Simulation summary

| Crystal | Symmetry | Case | Functional | Remark | Vertical transition energy for radiative hole capture, initial charge state -1 [eV] | Vertical photoionization energy for hole emission from charge state 0 [eV] |
|---|---|---|---|---|---|---|
| rutile TiO2 | P4_2/mnm, no. 136 | Ru at the Ti position (Ru_{Ti}), total magnetic moment 2 μB for q = 0 and 1 μB for q = -1 | HSE06 hybrid DFT | depends on the cell's size; the host also self-traps holes; such energies were too low in their lab check | 1.43 | 2.86 |